DFT results

Calculations on the reaction Ti(CH3CH(CH3)O)2* → Ti(CH3CH(CH3)O)* + CH3CH(CH3)O* on Si/Ti-terminated C54-TiSi2(131) (axes a < b < c) with rev-vdW-DF2 yield a Ti-O distance in the transition state (breaking bond) of 2.88 Å, a magnitude of the transition state's imaginary frequency (rigid slab) of 97 cm-1, a net Bader charge on the adsorbate in the transition state of 0.29 e and a zero-point correction to the forward barrier of -0.01 eV.